Relaxed structures from a DFT study of interstitial N near the interface of amorphous HfO2 on amorphous In3GaZn2O8

They can include metastable forms and reference structures, such as a clean host or a free molecule. Learned potentials proposed many of the starting structures, and made any amorphous part.

A periodic cell (Ga10Hf40In30NO160Zn20, charge -1), relaxed in r2SCAN:
261
Lattice="11 0 0 0 11 0 0 0 26.6804" pbc="T T T"
O 6.032 8.188 0.019
In 1.723 9.23 0.192
N 4.159 5.523 0.286
O 5.08 4.356 0.503
O 5.098 10.887 0.515
O 3.433 8.195 0.695
Ga 0.78 4.063 0.776
In 9.539 1.821 0.939
O 10.448 5.42 0.908
Zn 5.11 1.797 1.071
O 0.368 7.75 1.107
O 7.461 9.602 1.508
O 7.09 5.512 1.565
Zn 6.971 7.553 1.719
In 9.659 9.401 1.797
O 0.713 10.182 1.837
O 0.501 2.56 1.889
In 1.844 0.951 1.953
In 4.767 9.449 1.95
O 1.841 4.961 2.081
In 3.632 6.445 2.106
Zn 7.196 0.371 2.255
O 8.874 7.465 2.302
O 3.564 2.131 2.373
O 6.44 2.299 2.428
Zn 5.914 4.176 2.368
In 8.912 5.256 2.447
Ga 0.705 6.439 2.429
O 9.216 0.407 2.476
O 9.118 3.183 2.801
O 5.285 7.618 2.864
O 3.088 10.415 2.937
Zn 3.048 3.753 3.326
O 2.101 7.335 3.271
O 4.598 4.991 3.516
O 5.759 10.697 3.519
O 10.587 5.787 3.741
In 1.536 9.244 3.731
Zn 4.224 0.848 3.801
Zn 7.684 2.429 3.951
In 0.001 3.451 3.991
O 10.361 9.188 3.966
O 0.699 1.315 4.247
O 7.901 5.61 4.331
In 9.946 0.198 4.511
In 9.183 7.445 4.54
In 5.741 6.534 4.71
O 7.98 0.679 4.937
O 1.899 3.822 4.876
O 7.211 8.07 4.97
In 6.603 9.942 5.315
O 3.512 1.342 5.469
O 7.049 3.078 5.69
O 9.806 3.628 5.687
O 3.818 6.875 5.738
O 1.859 9.245 5.796
Ga 8.098 4.628 5.894
In 1.544 1.298 6.205
In 2.608 5.225 6.246
O 6.276 5.456 6.411
O 4.726 9.703 6.362
O 10.683 0.097 6.518
O 9.867 7.923 6.488
Ga 3.352 8.442 6.569
Ga 4.239 0.413 6.892
Zn 5.484 3.574 6.885
Zn 0.263 9.193 6.913
In 7.63 1.42 6.955
O 7.45 10.352 7.206
O 5.559 1.558 7.423
O 3.791 4.168 7.542
O 8.786 5.299 7.505
O 1.012 5.543 7.49
In 10.569 3.995 7.687
O 2.714 0.356 7.895
O 0.854 2.296 7.949
Ga 9.134 7.066 7.897
O 9.066 2.316 8.109
Zn 6.395 6.047 8.194
O 2.9 8.083 8.34
In 10.339 0.587 8.559
O 6.327 4.057 8.835
O 7.539 7.565 8.755
O 0.496 9.746 8.835
Zn 1.459 6.739 8.975
In 7.022 9.684 9.095
O 10.394 7.03 9.265
Zn 5.407 1.304 9.42
Zn 2.15 1.959 9.358
In 2.628 9.839 9.49
In 4.318 4.451 9.573
O 4.941 10.375 9.611
O 7.27 1.173 9.725
O 9.06 10.028 9.735
In 8.018 3.343 9.761
O 10.053 4.239 9.817
O 5.293 6.415 9.832
O 3.993 2.436 9.924
O 2.657 5.65 10.241
Ga 10.511 8.793 10.243
O 10.439 1.205 10.522
O 1.316 7.997 10.716
O 2.31 0.461 10.751
Ga 9.806 5.915 10.769
In 7.016 7.071 11.016
In 3.764 7.239 11.019
In 8.539 0.554 11.25
O 1.661 2.968 11.215
O 8.011 5.264 11.17
O 6.631 9.097 11.164
O 9.169 7.663 11.337
In 10.612 3.039 11.597
O 3.517 9.157 11.628
Ga 5.133 10.126 11.576
Zn 0.759 0.386 11.848
O 8.501 2.686 11.776
In 3.562 1.92 11.959
O 4.058 4.077 12.11
In 2.04 4.808 12.115
O 10.813 9.696 12.081
O 10.88 5.259 12.179
O 5.431 0.881 12.255
O 5.365 6.794 12.539
In 1.369 8.363 12.789
Zn 8.072 4.224 12.897
O 8.07 10.691 13.042
In 9.139 8.796 13.105
O 10.825 1.51 13.163
O 2.547 6.586 13.249
Ga 4.994 5.127 13.252
O 2.626 0.997 13.61
O 5.206 9.842 13.688
O 6.415 4.127 13.789
O 10.719 7.532 13.889
O 1.229 3.936 13.971
Zn 5.858 8.036 14.032
O 7.716 7.689 14.056
Hf 6.371 0.397 14.225
O 9.229 4.602 14.399
Hf 10.998 5.616 14.376
Zn 3.395 10.364 14.385
Zn 9.786 0.721 14.683
Hf 1.182 2.043 14.699
O 2.241 8.781 14.709
O 4.34 5.304 15.002
O 5.22 1.935 15.076
Hf 3.154 6.984 15.345
O 8.099 0.389 15.404
O 0.507 10.969 15.392
Zn 8.289 6.741 15.573
O 10.421 2.418 15.685
O 4.893 7.996 15.725
Hf 5.843 3.896 15.755
O 1.496 5.927 15.853
O 2.468 2.385 16.237
O 5.846 10.749 16.186
O 7.508 2.79 16.346
O 9.998 5.965 16.255
Hf 9.253 3.885 16.416
O 6.99 5.433 16.377
O 3.147 10.696 16.36
Hf 1.347 9.74 16.672
Hf 4.355 1.228 16.825
O 7.64 7.95 17.056
Hf 7.828 0.909 17.319
O 4.683 3.419 17.345
O 2.526 7.824 17.314
O 10.821 8.274 17.335
Hf 5.832 8.961 17.293
O 0.13 4.115 17.584
Hf 0.616 6.386 17.668
O 9.55 10.678 17.659
Hf 1.989 3.283 17.936
O 8.639 4.63 18.216
O 5.955 1.287 18.27
O 9.197 2.04 18.334
Hf 9.075 8.805 18.327
Hf 7.08 6.002 18.355
O 5.307 7.314 18.413
O 7.274 10.063 18.517
O 1.365 10.611 18.5
O 3.364 1.853 18.669
O 2.187 5.175 18.704
O 4.607 9.801 18.759
O 0.834 2.088 19.062
Hf 3.494 8.068 19.217
Hf 10.479 0.512 19.308
Hf 5.206 2.973 19.415
Hf 10.055 3.656 19.448
O 6.082 4.731 19.399
O 10.667 5.847 19.509
O 8.347 7.171 19.471
O 1.456 7.7 19.74
O 10.134 9.397 19.928
Hf 2.61 0.527 20.066
Hf 6.24 10.992 20.18
O 6.798 2.218 20.47
Hf 1.531 5.759 20.639
O 3.669 6.61 20.601
O 4.546 1.052 20.74
O 9.882 1.941 20.773
O 8.721 4.454 20.767
O 2.959 9.579 20.765
O 0.734 0.1 21.004
O 0.543 3.978 20.999
O 4.268 3.718 21.083
O 7.999 10.851 21.054
Hf 9.281 6.343 21.159
Hf 0.706 9.025 21.255
O 2.307 1.918 21.575
O 5.829 9.637 21.712
O 0.107 6.964 21.866
Hf 7.434 3.393 21.953
O 7.991 7.63 22.046
Hf 0.387 2.114 22.074
Hf 4.423 5.533 22.184
O 6.433 5.144 22.369
O 2.3 5.639 22.512
Hf 4.066 2.205 22.606
Hf 7.939 9.595 22.575
Hf 4.028 9.228 22.722
O 10.079 9.362 22.741
O 2 8.589 22.849
O 6.094 2.258 23.132
O 8.905 5.43 23.086
O 3.985 0.171 23.182
O 4.84 7.338 23.219
O 8.67 2.676 23.388
O 4.098 4.098 23.6
O 0.519 0.641 23.686
O 0.284 3.215 23.79
Hf 7.286 6.582 23.768
Hf 1.375 6.883 23.803
O 8.502 10.926 24.192
O 7.26 8.548 24.323
O 3 1.998 24.473
Hf 9.585 4.189 24.589
Hf 10.355 10.229 24.602
Hf 7.259 1.712 24.785
O 3.908 9.248 24.849
O 6.109 10.975 24.815
O 10.964 5.862 24.867
O 5.848 5.833 25.01
O 2.766 6.483 25.066
O 0.526 8.487 25.196
Hf 4.133 0.313 25.272
Hf 1.03 1.88 25.262
O 8.476 6.178 25.519
O 7.901 3.502 25.625
Hf 3.873 3.909 25.569
Hf 4.534 7.327 25.555
O 5.16 2.22 25.814
Hf 7.199 9.785 26.094
O 10.73 0.534 26.159
O 10.506 3.137 26.208
Hf 10.149 7.082 26.246
O 9.237 9.039 26.233
O 2.077 3.429 26.315
Zn 6.956 4.995 26.4
O 2.352 0.323 26.464
O 7.834 0.889 26.66

A periodic cell (Ga10Hf40In30NO160Zn20, charge +5), relaxed in r2SCAN:
261
Lattice="11 0 0 0 11 0 0 0 26.6804" pbc="T T T"
O 5.682 8.618 0.129
In 1.652 9.209 0.255
O 4.787 0.37 0.536
In 9.359 1.994 0.652
Ga 0.912 4.253 0.78
O 4.391 5.673 0.915
O 10.584 5.555 0.967
Zn 5.192 2.195 1.152
O 0.024 8.042 1.19
O 8.469 7.039 1.292
O 3.171 8.221 1.321
O 6.444 5.142 1.359
N 5.448 5.859 1.506
O 7.615 9.739 1.474
In 9.746 9.83 1.585
In 4.6 9.696 1.716
In 2.067 1.101 1.774
O 0.733 10.45 1.782
O 0.959 2.852 2.046
O 1.897 5.395 2.121
O 9.252 3.349 2.29
In 8.68 5.281 2.32
O 5.509 6.847 2.344
Zn 7.254 8.077 2.281
Zn 7.139 0.421 2.377
Ga 0.398 6.625 2.417
O 9.165 0.73 2.474
O 3.709 2.271 2.496
O 6.466 2.288 2.676
O 3.044 10.582 2.948
In 3.201 6.802 3.002
Zn 2.835 3.823 3.194
O 5.679 10.473 3.395
O 1.421 7.593 3.647
Zn 8.146 2.428 3.7
O 10.108 6.061 3.671
In 1.315 9.652 3.706
O 10.053 9.333 3.771
Zn 4.23 0.844 3.886
In 0.014 3.216 3.891
O 4.411 4.953 3.887
Zn 5.804 3.578 3.962
O 7.367 5.09 3.999
O 0.672 1.125 4.288
O 7.208 8.033 4.283
In 9.778 0.259 4.621
In 9.32 7.617 4.738
O 1.722 4.017 4.766
In 5.769 6.389 4.84
O 7.767 0.659 4.873
O 9.339 3.172 5.083
O 3.744 7.122 5.214
In 6.577 9.847 5.248
O 3.546 1.361 5.563
O 6.715 3.179 5.754
Ga 8.048 4.538 5.774
O 1.77 9.566 5.753
In 2.64 5.196 6.184
O 4.712 9.685 6.234
In 1.544 0.953 6.257
Ga 3.237 8.562 6.379
O 6.866 5.994 6.45
O 10.533 0.027 6.556
O 9.799 8.035 6.631
In 7.577 1.374 6.926
Ga 4.274 0.349 6.97
O 9.23 5.209 7.044
Zn 0.291 9.182 7.052
O 7.404 10.243 7.115
Zn 5.388 3.383 7.177
O 5.57 1.475 7.527
O 4.165 4.78 7.464
O 1.134 5.417 7.515
In 10.703 3.911 7.837
O 2.739 0.212 7.923
O 0.892 2.185 7.892
Ga 9.132 6.877 7.897
O 9.061 2.353 7.957
O 2.744 8.066 8.064
Zn 6.224 6.052 8.236
In 10.241 0.562 8.581
O 6.356 4.094 8.839
O 7.594 7.423 8.789
O 0.49 9.773 8.881
Zn 1.498 6.695 8.978
In 7.042 9.546 9.054
O 10.425 6.933 9.234
Zn 2.12 1.865 9.379
In 2.63 9.708 9.534
O 4.997 10.287 9.544
Zn 5.439 1.216 9.578
O 7.337 1.206 9.653
In 4.337 4.472 9.707
O 9.033 10.003 9.691
O 3.992 2.436 9.8
In 8.018 3.305 9.787
O 10.023 4.198 9.811
O 5.269 6.435 9.902
Ga 10.5 8.762 10.234
O 2.649 5.647 10.259
O 10.418 1.202 10.51
O 2.337 0.412 10.739
O 1.359 8.022 10.656
Ga 9.815 5.891 10.788
In 7.039 7.031 11.062
In 8.515 0.521 11.243
O 1.663 2.932 11.178
O 8.031 5.228 11.179
In 3.769 7.161 11.218
O 6.679 9.06 11.15
O 9.213 7.646 11.316
In 10.61 3.003 11.644
O 3.546 9.141 11.592
Ga 5.173 10.067 11.567
Zn 0.766 0.362 11.821
O 8.499 2.647 11.792
In 3.561 1.881 11.918
O 4.097 4.067 12.039
O 10.814 9.675 12.049
O 5.45 0.861 12.13
In 2.037 4.758 12.116
O 10.884 5.208 12.17
O 5.428 6.758 12.592
In 1.36 8.359 12.776
Zn 8.085 4.191 12.91
O 8.067 10.664 13.028
In 9.155 8.78 13.103
O 10.867 1.482 13.159
O 2.614 6.594 13.171
Ga 5.019 5.076 13.254
O 2.672 0.996 13.607
O 5.234 9.847 13.661
O 6.426 4.068 13.784
O 10.742 7.495 13.858
O 1.255 3.925 13.957
O 7.75 7.671 14.058
Zn 5.903 8.045 14.051
Hf 6.399 0.398 14.213
O 9.225 4.588 14.411
Hf 10.997 5.587 14.373
Zn 3.416 10.35 14.373
Zn 9.815 0.731 14.675
Hf 1.228 2.024 14.7
O 2.256 8.767 14.687
O 4.344 5.281 14.984
O 5.232 1.923 15.07
Hf 3.182 6.976 15.322
O 8.126 0.383 15.38
O 0.541 10.98 15.387
Zn 8.297 6.705 15.571
O 10.46 2.428 15.676
Hf 5.865 3.894 15.748
O 4.908 7.996 15.72
O 1.516 5.924 15.829
O 2.505 2.388 16.247
O 5.881 10.746 16.181
O 10.016 5.944 16.259
O 7.523 2.777 16.352
Hf 9.268 3.861 16.416
O 6.991 5.426 16.4
O 3.175 10.676 16.364
Hf 1.36 9.742 16.655
Hf 4.368 1.221 16.802
O 7.661 7.918 17.078
Hf 7.854 0.897 17.288
O 2.536 7.815 17.299
O 10.842 8.267 17.333
Hf 5.871 8.948 17.27
O 4.732 3.44 17.366
O 0.144 4.109 17.61
Hf 0.628 6.377 17.629
O 9.578 10.667 17.649
Hf 2.012 3.297 17.936
O 8.644 4.628 18.231
O 5.976 1.281 18.274
O 9.242 2.039 18.31
Hf 9.099 8.798 18.312
Hf 7.088 5.997 18.376
O 5.303 7.303 18.393
O 7.303 10.065 18.495
O 1.377 10.616 18.505
O 3.397 1.879 18.67
O 2.184 5.187 18.726
O 4.661 9.792 18.788
O 0.891 2.09 19.12
Hf 3.506 8.073 19.142
Hf 10.495 0.518 19.284
Hf 5.245 2.985 19.372
Hf 10.064 3.663 19.433
O 6.103 4.764 19.52
O 10.675 5.878 19.53
O 8.327 7.197 19.526
O 1.466 7.722 19.766
O 10.139 9.396 19.936
Hf 2.584 0.585 20.036
Hf 6.222 10.981 20.101
O 6.811 2.186 20.485
Hf 1.525 5.787 20.642
O 3.667 6.634 20.559
O 4.552 1.04 20.741
O 9.861 1.955 20.76
O 8.727 4.488 20.762
O 2.949 9.608 20.755
O 0.73 0.125 21.019
O 4.263 3.697 21.045
O 0.531 4.003 21.032
O 7.988 10.793 21.037
Hf 9.329 6.36 21.134
Hf 0.703 9.033 21.223
O 2.324 1.938 21.615
O 5.825 9.628 21.711
Hf 7.499 3.371 21.893
O 0.136 6.971 21.939
Hf 0.39 2.136 22.037
Hf 4.443 5.509 22.017
O 8.011 7.6 22.179
O 6.434 5.106 22.461
O 2.361 5.704 22.54
Hf 7.859 9.585 22.515
Hf 4.107 2.188 22.563
Hf 3.954 9.287 22.553
O 10.05 9.393 22.742
O 1.975 8.591 22.871
O 8.965 5.401 23.065
O 3.924 0.165 23.157
O 6.146 2.289 23.204
O 4.768 7.381 23.164
O 8.769 2.662 23.328
O 4.075 4.104 23.487
O 0.581 0.695 23.722
Hf 7.31 6.464 23.733
O 0.406 3.265 23.788
Hf 1.458 6.9 23.862
O 8.406 10.817 24.165
Hf 9.745 4.224 24.538
O 6.866 8.391 24.481
Hf 10.42 10.221 24.529
Hf 7.431 1.619 24.637
O 3.207 2.077 24.611
O 6.007 0.098 24.882
O 10.968 5.964 24.924
O 3.685 9.289 24.885
Hf 4.024 0.28 25.25
O 5.698 5.776 25.164
O 3.028 6.386 25.192
Hf 4.734 7.597 25.244
O 0.575 8.553 25.245
Hf 1.096 1.957 25.269
Hf 3.871 4.288 25.388
O 8.402 5.925 25.464
O 8.234 3.254 25.72
Hf 7.201 9.831 26.038
O 10.578 0.667 26.09
Zn 6.874 4.525 26.073
O 9.181 9.09 26.068
O 5.35 3.21 26.213
O 10.74 3.261 26.251
O 2.235 3.637 26.337
Hf 9.901 7.101 26.329
O 2.213 0.337 26.384
O 7.718 0.839 26.599

A periodic cell (Ga10Hf40In30NO160Zn20, charge +5), relaxed in r2SCAN:
261
Lattice="11 0 0 0 11 0 0 0 26.6804" pbc="T T T"
O 5.869 8.384 0.082
In 1.624 9.244 0.236
O 5.007 0.138 0.525
In 9.443 1.902 0.749
Ga 0.882 4.172 0.741
O 3.343 8.167 0.722
O 4.741 5.483 0.851
O 10.551 5.476 0.971
Zn 5.245 2.038 1.138
O 6.709 4.739 1.195
O 0.114 7.94 1.175
O 8.548 7.093 1.408
N 5.847 5.606 1.463
O 7.546 9.656 1.532
In 9.688 9.59 1.692
Zn 6.838 7.794 1.793
O 0.72 10.342 1.834
In 1.971 1.047 1.871
O 1.965 5.269 1.948
In 4.673 9.599 1.875
O 0.828 2.775 2
In 8.747 5.254 2.327
Zn 7.2 0.374 2.437
O 3.675 2.233 2.42
O 9.22 3.262 2.427
Ga 0.546 6.54 2.397
In 3.485 6.682 2.39
O 9.218 0.574 2.467
O 6.491 2.285 2.659
O 5.181 7.797 2.938
O 3.075 10.514 2.928
Zn 2.895 3.832 3.2
O 1.834 7.478 3.378
O 5.718 10.642 3.525
O 4.447 5.04 3.709
O 10.271 6.019 3.676
In 1.449 9.452 3.725
Zn 4.25 0.899 3.848
Zn 5.847 3.729 3.771
O 10.22 9.212 3.827
Zn 8.105 2.415 3.872
In 10.989 3.284 3.895
O 7.395 5.24 3.984
O 0.691 1.218 4.275
In 9.897 0.177 4.562
O 1.744 4.019 4.744
In 5.678 6.614 4.725
In 9.34 7.534 4.74
O 7.328 8.021 4.737
O 7.924 0.654 4.907
O 9.379 3.323 5.212
In 6.597 9.869 5.292
O 3.506 1.383 5.511
O 6.748 3.097 5.583
Ga 7.944 4.607 5.725
O 3.748 6.969 5.668
O 1.827 9.481 5.78
In 1.534 1.108 6.239
In 2.591 5.262 6.181
O 4.723 9.713 6.344
O 6.349 5.58 6.404
Ga 3.285 8.527 6.515
O 10.603 0.08 6.556
O 9.898 8.065 6.62
Ga 4.257 0.426 6.914
In 7.574 1.433 6.887
Zn 5.424 3.57 6.968
O 9.029 5.341 7.06
Zn 0.345 9.244 7.056
O 7.401 10.346 7.173
O 5.549 1.583 7.482
O 3.802 4.315 7.542
O 1.019 5.513 7.489
In 10.578 3.982 7.741
O 2.733 0.343 7.933
O 0.83 2.275 7.911
Ga 9.152 7.005 7.89
O 9.018 2.391 7.999
Zn 6.275 6.106 8.214
O 2.735 8.13 8.234
In 10.251 0.618 8.572
O 7.56 7.499 8.727
O 6.312 4.128 8.805
O 0.486 9.826 8.919
Zn 1.437 6.729 8.99
In 7.016 9.634 9.065
Zn 2.129 1.934 9.343
O 10.394 6.996 9.262
Zn 5.41 1.284 9.472
In 2.631 9.804 9.532
In 4.285 4.478 9.617
O 4.963 10.36 9.597
O 7.291 1.238 9.694
O 9.021 10.05 9.719
In 7.962 3.353 9.774
O 9.972 4.262 9.78
O 3.982 2.445 9.894
O 5.25 6.458 9.864
O 2.613 5.672 10.254
Ga 10.482 8.819 10.251
O 10.405 1.222 10.534
O 2.3 0.476 10.745
O 1.277 7.998 10.707
Ga 9.78 5.929 10.792
In 6.994 7.07 11.055
O 1.63 2.954 11.184
O 7.994 5.274 11.198
In 3.745 7.193 11.17
O 6.651 9.105 11.155
In 8.49 0.564 11.256
O 9.171 7.69 11.322
In 10.574 3.058 11.595
O 3.5 9.17 11.586
Ga 5.138 10.11 11.582
O 8.475 2.696 11.782
Zn 0.761 0.418 11.851
In 3.579 1.927 11.944
O 4.051 4.094 12.076
In 2.014 4.786 12.121
O 10.829 9.717 12.09
O 5.444 0.88 12.221
O 10.854 5.231 12.171
O 5.387 6.785 12.578
In 1.336 8.35 12.803
Zn 8.047 4.218 12.919
In 9.138 8.79 13.118
O 8.098 10.7 13.062
O 10.802 1.511 13.163
O 2.591 6.603 13.186
Ga 4.988 5.107 13.266
O 2.604 0.977 13.561
O 5.202 9.845 13.664
O 6.394 4.094 13.802
O 10.702 7.493 13.874
O 1.217 3.912 13.957
O 7.72 7.68 14.062
Zn 5.869 8.046 14.063
Hf 6.358 0.407 14.237
O 9.214 4.556 14.418
Hf 10.972 5.582 14.39
Zn 3.388 10.348 14.369
Zn 9.748 0.708 14.63
Hf 1.214 2.005 14.703
O 2.221 8.774 14.703
O 4.325 5.3 15.006
O 5.202 1.927 15.085
Hf 3.155 6.985 15.346
O 8.086 0.378 15.413
O 0.494 10.993 15.385
O 10.388 2.41 15.631
Zn 8.277 6.739 15.589
O 4.884 8.001 15.734
Hf 5.826 3.9 15.77
O 1.484 5.932 15.831
O 2.465 2.376 16.236
O 5.835 10.736 16.179
O 9.976 5.94 16.273
O 3.133 10.692 16.335
O 7.483 2.781 16.368
Hf 9.222 3.869 16.447
O 7.003 5.411 16.406
Hf 1.332 9.738 16.663
Hf 4.351 1.205 16.828
O 7.638 7.933 17.082
Hf 7.838 0.905 17.321
O 2.512 7.817 17.309
O 10.821 8.269 17.336
Hf 5.837 8.959 17.294
O 4.662 3.434 17.367
O 0.155 4.096 17.57
Hf 0.625 6.383 17.657
O 9.558 10.677 17.672
Hf 2.038 3.298 17.941
O 9.26 2.077 18.25
O 5.967 1.275 18.273
O 8.653 4.64 18.254
Hf 9.085 8.8 18.34
Hf 7.065 6.034 18.374
O 5.298 7.305 18.418
O 7.28 10.061 18.517
O 1.384 10.606 18.497
O 3.389 1.842 18.672
O 2.181 5.194 18.723
O 4.596 9.799 18.754
O 0.89 2.094 19.082
Hf 3.482 8.07 19.185
Hf 10.524 0.505 19.288
Hf 5.233 2.962 19.395
Hf 10.109 3.651 19.445
O 6.132 4.724 19.451
O 10.679 5.844 19.522
O 8.345 7.177 19.508
O 1.451 7.702 19.771
O 10.148 9.396 19.941
Hf 2.617 0.537 20.062
Hf 6.248 10.971 20.161
O 6.82 2.196 20.476
O 3.668 6.63 20.6
O 4.568 1.037 20.748
O 9.901 1.926 20.723
Hf 1.529 5.768 20.667
O 8.752 4.45 20.761
O 2.959 9.573 20.779
O 0.752 0.097 21.012
O 0.555 3.974 21.027
O 4.29 3.706 21.057
O 7.984 10.817 21.085
Hf 9.307 6.33 21.167
Hf 0.707 9.012 21.27
O 2.333 1.914 21.608
O 5.822 9.585 21.695
Hf 7.468 3.402 21.91
O 0.126 6.93 21.936
Hf 0.399 2.098 22.054
Hf 4.426 5.522 22.103
O 7.987 7.575 22.115
O 6.416 5.132 22.44
Hf 4.12 2.163 22.576
O 2.334 5.67 22.559
Hf 4.002 9.229 22.626
Hf 7.914 9.541 22.559
O 10.079 9.345 22.743
O 1.998 8.533 22.882
O 8.906 5.394 23.075
O 3.953 0.143 23.169
O 6.155 2.291 23.193
O 8.786 2.653 23.271
O 4.782 7.337 23.285
O 4.053 4.069 23.499
O 0.601 0.65 23.706
O 0.409 3.227 23.787
Hf 7.254 6.536 23.772
Hf 1.421 6.85 23.894
O 8.501 10.856 24.157
O 7.123 8.516 24.367
Hf 9.733 4.19 24.516
Hf 7.468 1.605 24.626
O 3.223 2.035 24.595
Hf 10.432 10.201 24.561
O 6.071 0.084 24.843
O 3.81 9.266 24.84
O 10.935 5.914 24.93
O 5.66 5.758 25.135
O 2.912 6.239 25.245
O 0.567 8.507 25.223
Hf 4.098 0.255 25.272
Hf 1.113 1.899 25.277
Hf 3.864 4.129 25.411
O 8.361 5.995 25.469
Hf 4.517 7.496 25.482
O 8.239 3.255 25.657
Zn 6.808 4.424 25.9
O 10.688 0.598 26.113
O 5.35 2.971 26.108
O 9.213 9.092 26.145
Hf 7.223 9.838 26.071
O 10.698 3.186 26.228
O 2.208 3.518 26.32
Hf 9.892 7.066 26.347
O 2.31 0.328 26.433
O 7.807 0.833 26.586
